Computed values

| Formula | Symmetry | Case | Method | Remark | Heat of formation [eV per atom] | experimental value |
|---|---|---|---|---|---|---|
| monoclinic InGaAl8As10 | Cm, no. 8 | - | DFT-PBE | - | -0.4 | - |
| rhombohedral Y6MoO12 | R-3, no. 148 | - | DFT-PBE | - | -3.3 | - |
| monoclinic In3Ag5Se4 | Cm, no. 8 | - | AM05 | doubtful: it includes the strain energy of another functional's geometry | -0.1 | - |
| orthorhombic Ba2CoGaO5 | Ima2, no. 46 | - | PBE+U | - | -2.4 | - |
| tetragonal La3TiAl2O9 | P4/mmm, no. 123 | - | DFT-r2SCAN | doubtful: it includes the strain energy of another functional's geometry | -3.6 | - |
| hexagonal HfSiC2 | P63mc, no. 186 | - | DFT-PBE | - | -0.1 | - |
| Bi2Se3 | - | two-dimensional crystal | SevenNet-0+D3(BJ) (machine-learned potential) | - | -0.4 | - |
| hexagonal SrAgBi | P63/mmc, no. 194 | - | LAK | doubtful: it includes the strain energy of another functional's geometry | -0.6 | - |
| trigonal CuNiSe2 | P3m1, no. 156 | - | PET-OMat-S (machine-learned potential) | - | -0.1 | - |
| tetragonal NbWO4 | I-4m2, no. 119 | - | DFT-PBE | - | -2.2 | - |
| tetragonal Hf2CoCu | P4/mmm, no. 123 | - | AM05 | doubtful: it includes the strain energy of another functional's geometry | -0.2 | - |
| TaMoS2Se2 | - | two-dimensional crystal | DFT-PBEsol | - | -0.9 | - |
| TaWTe4 | - | two-dimensional crystal | DFT (LDA) | doubtful: it includes the strain energy of another functional's geometry | -0.1 | - |
| trigonal WMoS2Se2 | P3m1, no. 156 | - | optB88-vdW | - | -0.8 | - |
| trigonal Zr2SeTe3 | P3m1, no. 156 | - | DFT-PBE | doubtful: it includes the strain energy of another functional's geometry | -0.9 | - |
| AlCl3 | Cmcm | - | PET-MAD-S 1.6 (machine-learned potential) | - | -1.6 | AlCl3 (C2/m): formation enthalpy = -704.2 kJ/mol (298.15 K) |
| L12 LaSn3 | Pm-3m, no. 221 | - | PET-OMat-S (machine-learned potential) | - | -0.6 | formation enthalpy = -60.25 kcal/mol (AuCu3 type, 298 K, DTA) |
| monoclinic CoGeO3 | - | spins ferromagnetic | DFT-PBEsol | - | -1.2 | - |
| CoPt6Si | P4/mmm | - | DFT (LDA) | - | -0.2 | - |
| tetragonal MnAgGe | I4/mmm, no. 139 | - | DFT-PBEsol | - | 0.2 | - |
| ZnSiCl6 | P3 | - | DFT-PBE | - | -0.9 | - |
| NaLaW2O8 | I-4 | - | DFT-r2SCAN | - | -2.8 | - |
| rutile SnO2 | - | - | PBEsol+D3 | - | -1.7 | formation enthalpy = -581 kJ/mol, or -2.01 eV/atom (cassiterite, 298 K) |
| monoclinic Sb4Ga3BN8 | Pm, no. 6 | - | DFT-PBEsol | doubtful: it includes the strain energy of another functional's geometry | 0.0 | - |